formula; space group; theory; remark; energy of mixing from GdSbO4 and MnSbO4 in the P2/c structure [meV/atom]
monoclinic MnGdSb2O8; P2; HISS; doubtful: the cell and its end members may not have kept one structure; 60.30